Simulation summary

At the hybrid DFT (HSE06) level, a Ge atom (bonded to 5 O at 1.75 to 2.00 Å; 3.3 Å from the defect's centre; 2.9 Å into the amorphous GeO2 from the interface) at interstitial H (charge -1; 0.1 Å into the amorphous GeO2 from the interface) in a stack of Ge(001) with an overlayer of GeO<sub>2</sub> (remark: one small model of the interface; includes a wider rearrangement of the stack; atoms move off their sites) shows a ground-state Ge partial charge from intrinsic atomic orbitals of 1.61 e.